compound & symmetry & functional & remark & result \\
\hline
WTe2 & P-6m2 & r²SCAN+SOC & The undoped crystal's own electrons and holes change the coefficient by 10 μV/K or more up to 10¹⁹ per cm³ at 900 K, and the second set's often at heavier doping and lower temperature too. Those values hang on the gap, and on giving electrons and holes the same relaxation time. r2SCAN usually makes a gap too narrow. HSE06 gives these bands a gap of 0.97 eV & conductivity-to-relaxation-time ratio (undoped, c direction, 600 K) 0.0011 ×10¹⁸ per Ω m s; conductivity-to-relaxation-time ratio (undoped, c direction, 900 K) 0.023 ×10¹⁸ per Ω m s \\
BiPdSbO₆ & No. 163 & r²SCAN+SOC & The undoped crystal's own electrons and holes change the coefficient by 10 μV/K or more up to 10¹⁸ per cm³ at 900 K, and the second set's often at heavier doping and lower temperature too. Those values hang on the gap, and on giving electrons and holes the same relaxation time. r2SCAN usually makes a gap too narrow. HSE06 gives these bands a gap of 2.10 eV & σa/τ (undoped, 600 K) 2.3e-05 ×10¹⁸ per Ω m s; conductivity-to-relaxation-time ratio (undoped, c direction, 600 K) 4.8e-05 ×10¹⁸ per Ω m s \\
Sb₄S₃ & No. 166 & r²SCAN+SOC & The undoped crystal's own electrons and holes change the coefficient by 10 μV/K or more up to 10²⁰ per cm³ at 300 K, up to 10²¹ at 600 K and up to 10²¹ at 900 K, and the second set's often at heavier doping and lower temperature too. Those values, of which some even have their sign reversed, hang on the overlap, and on giving electrons and holes the same relaxation time. r2SCAN can close a real gap. HSE06 gives these bands no gap & conductivity-to-relaxation-time ratio (undoped, c direction, 300 K) 2.8 ×10¹⁸ per Ω m s; conductivity-to-relaxation-time ratio (undoped, c direction, 600 K) 2.4 ×10¹⁸ per Ω m s; conductivity-to-relaxation-time ratio (undoped, c direction, 900 K) 2.6 ×10¹⁸ per Ω m s \\
Cu₂HgSiSe₄ & No. 121 & HSE06+SOC & - & σa/τ (undoped, 600 K) 0.00073 ×10¹⁸ per Ω m s; σa/τ (undoped, 900 K) 0.026 ×10¹⁸ per Ω m s; conductivity-to-relaxation-time ratio (undoped, c direction, 600 K) 0.00062 ×10¹⁸ per Ω m s; conductivity-to-relaxation-time ratio (undoped, c direction, 900 K) 0.021 ×10¹⁸ per Ω m s \\